1. Sc3PtIn2 in #123: MACE-MPA-0 (machine-learned potential) formation energy per atom -0.7 eV per atom
2. ZrSe2 in R-3m, -0.75% biaxial strain in the (0001) plane: HSE06+D3 out-of-plane strain ε⊥ for the (0001) orientation 0.320 %
3. HfInS2 in #166: SevenNet-l3i5 (machine-learned potential) (remark: without LO-TO splitting) top zone-centre optical mode 343 cm⁻¹
4. InAsO4 in I41/amd: DFT-LDA (remark: without LO-TO splitting) top zone-centre optical mode 887 cm⁻¹
5. Ta2Mo3Ni in #166: r²SCAN near-Fermi-level density of states (DOS, window half-width ≈ 0.2 eV) 1.198 states/eV per atom, Drude plasma energy ħω_p averaged over directions 3.891 eV, ab-plane unscreened plasma frequency 4.084 eV, Drude plasma energy ħω_p along the c axis 3.472 eV, orientation-averaged ρλ product 9.585 10⁻¹⁶ Ω m², in-plane ρ0 × λ (⊥ c) 9.091 10⁻¹⁶ Ω m²
6. TiNb2Ru in F-43m, at 9 GPa: PET-OMat-S (machine-learned potential) lowest Γ-point phonon frequency excluding acoustic modes (imaginary reported as negative) 195.3 cm⁻¹
7. Na3SbS2Se2 in Fmm2: r²SCAN mean high-frequency relative permittivity 4.704, isotropically averaged refractive index n(λ → ∞) 2.169
8. Na2GaAlO4 in #82: TM volume 12 Å³/atom
9. Sr6GeO8 in #225: SevenNet-0+D3(BJ) (machine-learned potential) volume 17 Å³/atom
10. Na2NiPd2Se4 in #69: r²SCAN+rVV10 formation energy per atom -0.6 eV per atom
11. Sn3Si2 in Imm2, +1% uniaxial strain along [010]: GGA-PBEsol volume 28 Å³/atom
12. AgTaCl6 in #148, -0.75% biaxial strain in the (0001) plane: RS-DDH+SOC computed minimum vertical band gap 4.033 eV